Simulation summary

1. Sn2Si4C3Ge3 [P3m1], at 1 GPa: rev-vdW-DF2 a 3.127 Å, cell length c 23.30 Å, mass per unit volume 5.079 g cm⁻³, average distance from each atom to its closest neighbor 2.177 Å, min. C–1NN distance 1.867 Å, largest C–ligand distance in the first coordination shell 1.921 Å